Calculated properties

DFT-HSE06 run on TaNbRu4Rh2 [Pmm2, no. 25] finished: density of states within about 0.4 eV of the Fermi energy = 0.701 states/eV per atom